Simulation summary

According to r2SCAN+rVV10, a tetragonal P4mm BaTiO3(001) ferroelectric capacitor with Fe(001) electrodes under short-circuit boundary conditions (16 cation planes thick, ending in TiO2 below and BaO above, bcc Fe strained to fit the film, abrupt single-domain model, polarized away from the top interface, reached by spontaneous reversal from the opposite polarity, at the interface that the polarization points away from) (remark: not checked against measurements) has an interfacial O–Fe contact density (O in the film, Fe in the electrode) of 6.4 per nm², a d_min(O_film–Fe_electrode) of 1.93 Å, an avg. contact length, film O to electrode Fe of 1.93 Å, an interfacial Ba–Fe contact density (Ba in the film, Fe in the electrode) of 31.8 per nm², a d_min(Ba_film–Fe_electrode) of 2.78 Å and an avg. contact length, film Ba to electrode Fe of 3.42 Å.